Calculated properties

| formula | system | functional | remark | ΔEB(Hf 4f7/2) relative to the substrate line [eV] |
|---|---|---|---|---|
| bare m-HfO2(-111) surface | surface Hf atom (bonded to 6 O, and to O of the adsorbate; 1.2 Å below the adsorbate-free surface's top heavy atom) beside reacted H2O (split into OH (on Hf) and H (on O)), surface concentration Γ = 0.76 nm⁻² | PBEsol ΔSCF on r2SCAN+rVV10 geometries | its lab check passed, but had no case like this; other products may be lower; less sure for a transition metal in a compound | -0.16 |